{"formula": "Ta₂Sr₄O₉", "sg": "P6₃/m", "case": "(10-10) face, terminated by 2 Sr (out of Sr₂Ta₂), with 2 O, O, O, 2 Ta (out of Sr₂Ta₂) and 2 O beneath, from the bulk band edges", "xc": "DFT (r2SCAN)", "electron affinity (EA) [eV]": -0.60}
{"formula": "AgCu2AsS4", "sg": "I-42m", "case": "(102) surface, ending in S over AgCu2AsS2, from the bulk band edges", "xc": "DFT (r2SCAN)", "electron affinity (EA) [eV]": 5.29}
{"formula": "Cd₃Se₂S", "sg": "Cc", "case": "(1 3 -3) face, Cd₃Se₂S-terminated, with Cd₃Se₂S beneath, from the bulk band edges", "xc": "hybrid DFT (HSE06)", "electron affinity (EA) [eV]": 4.69}
{"formula": "SnB₂S₄", "sg": "P2₁/c", "case": "(1 0 0) face, S-terminated, with Sn beneath, from the bulk band edges", "xc": "DFT (r2SCAN)", "electron affinity (EA) [eV]": 3.81}
{"formula": "Ba2SnTe2Se2", "sg": "P21/m", "case": "(010) surface, ending in Se over Ba2SnTe2, from the bulk band edges", "xc": "hybrid DFT (HSE06)", "electron affinity (EA) [eV]": 4.11}
{"formula": "PdAg₂P₂O₇", "sg": "C2/c", "case": "(1 1 0) face, terminated by O (out of 3 O), with O, AgP, O, 2 O (out of 3 O) and P beneath, from the bulk band edges", "xc": "hybrid DFT (HSE06)", "electron affinity (EA) [eV]": 5.20}
{"formula": "lead selenide", "sg": "Cmcm", "case": "(0 0 1) face, PbSe-terminated, with PbSe beneath, from the bulk band edges", "xc": "hybrid DFT (HSE06)", "electron affinity (EA) [eV]": 3.69, "observed": "PbSe (Fm-3m): electron affinity = 4.2 eV"}
{"formula": "Nb9VO25", "sg": "I-4", "case": "(100) surface, ending in half a plane of O over NbO2, from the bulk band edges", "xc": "hybrid DFT (HSE06)", "electron affinity (EA) [eV]": 4.78}
{"formula": "GaPt₂Ti₂Sb", "sg": "I-42d", "case": "(1 1 2) face, GaSb-terminated, with 2 Pt beneath, from the bulk band edges", "xc": "DFT (r2SCAN)", "electron affinity (EA) [eV]": 4.18}
{"formula": "C2AS", "sg": "P2₁", "case": "(0 0 1) face, O-terminated, with CaSiO beneath, from the bulk band edges", "xc": "DFT (r2SCAN)", "electron affinity (EA) [eV]": 2.08}
{"formula": "Al₂AuCuTe₄", "sg": "I-4", "case": "(1 0 2) face, Te-terminated, with CuAuAl₂Te₃ beneath, from the bulk band edges", "xc": "hybrid DFT (HSE06)", "electron affinity (EA) [eV]": 3.57}
{"formula": "Nb₃MgBi₆O₁₈", "sg": "P1", "case": "(1 0 0) face, O-terminated, with O, Bi and MgO₂ beneath, from the bulk band edges", "xc": "hybrid DFT (HSE06)", "electron affinity (EA) [eV]": 5.98}
{"formula": "Dy2Mo2O7", "sg": "I41/a", "case": "(100) surface, ending in half a plane of O over half a plane of DyMo, half a plane of O and DyMoO3, from the bulk band edges", "xc": "hybrid DFT (HSE06)", "remark": "4f levels left out", "electron affinity (EA) [eV]": 3.16}
{"formula": "vacancy-ordered layered perovskite cesium bismuth bromide", "case": "(10-10) face, terminated by 2 Br, with CsBiBr, 2 Br and CsBiBr beneath, from the bulk band edges", "xc": "hybrid DFT (HSE06)", "electron affinity (EA) [eV]": 3.40}
{"formula": "LiBiF6", "sg": "R-3", "case": "(0001) surface, ending in half a plane of Li over 3 F, from the bulk band edges", "xc": "DFT (r2SCAN)", "electron affinity (EA) [eV]": 6.11}
{"formula": "MoCrO₄F", "sg": "P4/nmm", "case": "(0 0 1) face, CrO₄F-terminated, with 2 Mo beneath, from the bulk band edges", "xc": "r2SCAN+U", "electron affinity (EA) [eV]": 4.53}
{"formula": "olivine-type GaYCaO₄", "sg": "Pnma", "case": "(1 0 0) face, O-terminated, with 2 Ca beneath, from the bulk band edges", "xc": "hybrid DFT (HSE06)", "electron affinity (EA) [eV]": 0.92}
{"formula": "Gd3CdAlS7", "sg": "P63", "case": "(11-20) surface, ending in Gd over GdS3, S, Gd and S, from the bulk band edges", "xc": "hybrid DFT (HSE06)", "electron affinity (EA) [eV]": 1.85}
{"formula": "SrGa2Se4", "sg": "Cccm", "case": "(001) surface, ending in half a plane of Sr over Se, from the bulk band edges", "xc": "hybrid DFT (HSE06)", "electron affinity (EA) [eV]": 1.97}
{"formula": "Ba2UO2(PO4)2", "sg": "P-1", "case": "(001) surface, ending in P over O, from the bulk band edges", "xc": "hybrid DFT (HSE06)", "electron affinity (EA) [eV]": 4.60}
{"formula": "GdRbS₂", "sg": "R-3m", "case": "(10-14) face, S-terminated, with RbGd beneath, from the bulk band edges", "xc": "hybrid DFT (HSE06)", "electron affinity (EA) [eV]": 1.99}
{"formula": "Cu5V2O10", "sg": "P21/c", "case": "(10-1) surface, ending in O over O, O, Cu, CuO and O, from the bulk band edges", "xc": "DFT (r2SCAN)", "electron affinity (EA) [eV]": 5.92}
{"formula": "Ga₇InN₈", "sg": "Cm", "case": "(0 2 1) face, InGa₃N₄-terminated, with N beneath, from the bulk band edges", "xc": "DFT (r2SCAN)", "electron affinity (EA) [eV]": 3.65}
{"formula": "Sr₇HfB₆O₁₈", "sg": "R-3", "case": "(10-11) face, Sr-terminated, with O beneath, from the bulk band edges", "xc": "hybrid DFT (HSE06)", "electron affinity (EA) [eV]": -0.40}
{"formula": "cesium tetrachloroplatinate", "sg": "P4/mmm", "case": "(1 1 1) face, Cl-terminated, with Cs₂PtCl₂ beneath, from the bulk band edges", "xc": "hybrid DFT (HSE06)", "electron affinity (EA) [eV]": 2.98}
{"formula": "In₂CuAgTe₄", "sg": "I-4", "case": "(0 0 1) face, terminated by a half layer of Te, with AgIn beneath, from the bulk band edges", "xc": "hybrid DFT (HSE06)", "electron affinity (EA) [eV]": 3.78}
{"formula": "strontium germanate", "sg": "P-1", "case": "(0 0 1) face, terminated by 2 Sr, with a half layer of O and O beneath, from the bulk band edges", "xc": "hybrid DFT (HSE06)", "electron affinity (EA) [eV]": 0.44}
{"formula": "GaCuTeSe", "sg": "I2₁2₁2₁", "case": "(1 1 0) face, CuGaTe₂-terminated, with CuGaSe₂ beneath, from the bulk band edges", "xc": "hybrid DFT (HSE06)", "electron affinity (EA) [eV]": 4.11}
{"formula": "Ba2NiRhO6", "sg": "Fm-3m", "case": "(111) surface, ending in half a plane of Ni over BaO3, from the bulk band edges", "xc": "r2SCAN+U", "electron affinity (EA) [eV]": 4.35}
{"formula": "BiSeBr", "sg": "Pnma", "case": "(100) surface, ending in Se over Bi, from the bulk band edges", "xc": "hybrid DFT (HSE06)", "electron affinity (EA) [eV]": 3.85}
{"formula": "titanium borate", "sg": "C2/c", "case": "(1 1 1) face, O-terminated, with TiBO beneath, from the bulk band edges", "xc": "r2SCAN+U", "electron affinity (EA) [eV]": 3.33}
{"formula": "FeCaOSe", "sg": "Cmc2₁", "case": "(1 1 0) face, O-terminated, with Fe beneath, from the bulk band edges", "xc": "hybrid DFT (HSE06)", "electron affinity (EA) [eV]": 2.65}